DFT results

TaNbO5 [C2], N substituting for O (site 1 of 6), 1 in 30 by r²SCAN → net spin moment of the cell 1 μB, largest spin moment on one atom 0.696 μB
beta-cristobalite SiO₂ [No. 122], Ir atom occupying a Si lattice site (IrSi), 25% Ir-doped by GGA-PBEsol → net spin moment of the cell 1 μB, largest spin moment on one atom 0.460 μB